- ZrSi2 (Cmcm), B trapped at a vacancy of Zr, B next to 3 Si and 1 Zr, host Si displaced off the lattice sites: r2SCAN B Bader charge -1.73 e, boron atomic volume V from Bader partitioning 14.8 Å3